First-principles data

We ran HSE06@PBE on Cd2 Mg1 S3 (space group P63mc) (+1% biaxial strain in the (10-10) plane) and found that its calculated band gap is 2.48 eV.
We ran HSEsol on Ge2 Pb2 S3 Se3 (space group C2/m) and found that its calculated band gap is 0.00 eV.